PET-MAD, on a structure that it relaxed and DFT didn't run on Ni₄SmGe(010) (space group Cmmm, orthorhombic) finished: carbon adatom adsorption energy E_ad predicted by an ML potential on its own relaxed structure = 0.81 eV, oxygen adatom adsorption energy E_ad predicted by an ML potential on its own relaxed structure = -1.37 eV, MLIP adsorption energy difference (C minus O) at MLIP-optimized geometries = 2.18 eV
learned potential, on a structure that it relaxed and DFT didn't run on orthorhombic Ni₃Sb(010) finished: carbon adatom adsorption energy E_ad predicted by an ML potential on its own relaxed structure = 2.35 eV, oxygen adatom adsorption energy E_ad predicted by an ML potential on its own relaxed structure = 0.43 eV, MLIP adsorption energy difference (C minus O) at MLIP-optimized geometries = 1.91 eV